Computed values

* bare m-HfO2(001) surface, surface Hf atom (bonded to 4 O, and to 2 Cl of the adsorbate; 0.8 Å below the adsorbate-free surface's top heavy atom) beside reacted TaCl5 (split into Cl4Ta (on Hf and O) and Cl (on Hf)), adsorbed at a surface density of 0.95 × 10¹⁴ per cm²: r²SCAN+rVV10 (remark: the surface is metastable, as it has a lower form; other products may be lower) d_min(Hf–O) 1.92 Å, largest bond length d(Hf–O) 2.15 Å, shortest Hf(surface)–Cl(adsorbate) bond length 2.56 Å, longest surface–adsorbate Hf–Cl bond 2.84 Å